Computed values

At the r2SCAN level, a P-for-O substitution (P_O) (next to 2 Ca and 3 In) in CaIn2O4 (calcium indium oxide) [Cmcm, No. 63] (sublattice concentration 1/16) shows a substitution energy of 6.5 eV. According to rVV10, SbAsTe3 [Pnma, No. 62] has an energy of formation of 0.0 eV/atom. At the HSEsol level, a Ni-for-Pt substitution (Ni_Pt) (14-fold site) in Mg4Pt3 [R-3m, No. 166] (sublattice concentration 1/12) shows a density of states within about 0.4 eV of the Fermi level of 0.282 states/eV per atom. At the r2SCAN level, a (010)-oriented surface of Co2P2O7 (dicobalt diphosphate) [P21/c, No. 14] (film thickness 9.7 Å) (remark: not the ground state) shows an electron affinity of 4.6 eV. According to r2SCAN, a B-for-N substitution (B_N) (site 2 of 4) in NbW4CN4 [P3m1, No. 156] (sublattice concentration 1/16) has a substitution energy of -1.5 eV. According to PBEsol, the (100) Mn2Ga3 surface [P4/m, No. 83] (film thickness 9.0 Å) has a net moment of 1.0 μB/atom. At the BEEF-vdW level, Ta2SnO6 [C2/m, No. 12] shows a mean electron mass of 0.99 m_e. At the r2SCAN level, Nb2Mn3Al [P63/mmc, No. 194] shows a lattice constant a of 4.965 Å, a lattice constant c of 8.055 Å, a density of 7.292 g/cm³, a mean distance to the nearest neighbour of 2.584 Å and a mean distance from Mn to its 12 nearest neighbours of 2.692 Å. According to PBEsol, the (010) V3C surface [Pnma, No. 62] (film thickness 6.5 Å) has a surface energy of 3.4 J/m2. According to LDA, the (100) surface of K5H4F [Immm] (5.9 Å film) (remark: doubtful: it includes the strain energy of another functional's geometry) has a surface energy of 0.4 J/m2. At the optB88-vdW level, a neutral native Pd interstitial (Pd_i) in Pd5HgSe [P4/mmm, No. 123] (28 atoms per supercell) shows a density of states within about 0.4 eV of the Fermi level of 0.505 states/eV per atom. At the HSE06 level, the (001) ordered K0.5Li0.5CuCl2 surface [I222, No. 23] (film thickness 12.0 Å) shows an electron affinity of 2.4 eV. According to PBEsol+DMFT, Li2NbF6 [P-31m, No. 162] has a largest lasting moment of a d shell in the paramagnet of 0.938 μB and a largest instantaneous moment of a d shell of 1.327 μB. According to rev-vdW-DF2, the (100) surface of TaNb2Mo3 [Cmm2] (9.6 Å film) has a density of states within about 0.2 eV of the Fermi level of 1.077 states/eV per atom. At the r2SCAN level, the (0001) surface of U2N3 [P-3m1] (17.0 Å film) shows a work function of 4.1 eV. At the SG4 level, a neutral Si interstitial in Ca2Pt3PdSi4 [C222] (30-atom cell, from the pure elements) (remark: doubtful: it includes the strain energy of another functional's geometry) shows a defect formation energy of 1.7 eV. According to HSE06, a neutral native N interstitial (N_i) in YScInN3 [P2/m, No. 10] (24-atom supercell, elemental reference states) (remark: doubtful: it includes the strain energy of another functional's geometry) has a defect formation energy of 2.5 eV. At the PBEsol level, a neutral Tl-site vacancy (V_Tl) in Pt5TlAs [P4/mmm, No. 123] (28-atom supercell, elemental reference states) shows a defect formation energy of 1.7 eV. According to HSE06, IrRhCo2 [I-4m2, No. 119] has a calculated band gap of 0.0 eV. According to rev-vdW-DF2, the (100) BaGa3Al surface [I4mm, No. 107] (film thickness 13.6 Å) (remark: doubtful: it includes the strain energy of another functional's geometry) has a surface energy of 0.8 J/m2. According to rMS-RPBEl, Tl2HfCl4Br2 [C2/m, No. 12] (remark: doubtful: it relaxed to a cell whose proportions differ from the given one's by over 8%) has an energy of formation of -1.4 eV/atom. At the PBEsol level, a Pb-for-Sn substitution (Pb_Sn) in ZnGa2SnN4 [Pmm2, No. 25] (sublattice concentration 1/4) shows a substitution energy of 1.9 eV. At the r2SCAN level, a neutral As-on-Al antisite defect (As_Al) (site 1 of 3) in ordered In0.25Al0.75As0.25Sb0.75 [P1, No. 1] (32 atoms per supercell) shows a mean outward shift of the defect site's first shell of neighbours of 0.133 Å and a largest shift of a host atom of 0.279 Å. At the LDA level, a neutral Ga-site vacancy (V_Ga) in ordered Sc0.4Ga0.2Al0.4N [Imm2, No. 44] (50 atoms per supercell) shows a net spin moment of the cell of 3 μB and a largest spin moment on one atom of 0.790 μB. At the HSE06 level, Sc5TiIn6 [Immm, No. 71] (remark: doubtful: it includes the strain energy of another functional's geometry) shows an energy of formation of -0.5 eV/atom. According to r²SCAN+D3(BJ), a neutral native In interstitial (In_i) in ordered InSbSe0.5Te2.5 [Cm, No. 8] (30 atoms per supercell) has a largest shift of a host atom of 0.362 Å. According to HSE06+D3, a freestanding sheet of ordered Sn0.75Ge0.25SSe [Pm, No. 6] (2 ML) has an ionization energy of 6.5 eV. At the TM level, the (010) TlCNS surface [Pbcm, No. 57] (film thickness 13.3 Å) (remark: doubtful: it includes the strain energy of another functional's geometry) shows a surface energy of 0.2 J/m2. At the PBEsol level, the (110) Sc4TiIn5 surface [P4/mmm, No. 123] (film thickness 8.8 Å) (remark: doubtful: two programs disagree under PBEsol) shows a density of states within about 0.2 eV of the Fermi level of 1.043 states/eV per atom and a largest spin moment on one atom of 0.472 μB. According to HSE06, a neutral Ag-site vacancy (V_Ag) in AgF (silver monofluoride) [P63/mmc, No. 194] (36-site supercell, μ_F at the F-rich limit) (remark: doubtful: it includes the strain energy of another functional's geometry) has a defect formation energy of -0.4 eV. At the r2SCAN level, Ti4AuZnC2 [P-6m2, No. 187] shows a density of states within about 0.2 eV of the Fermi level of 0.636 states/eV per atom. According to PBEsol, the (010) In5Se surface [Cm, No. 8] (film thickness 7.7 Å) (remark: doubtful: the cells may differ in a second way, such as a distortion that only some of them made, so their differences needn't come from the stated change) has a surface energy of 0.4 J/m2.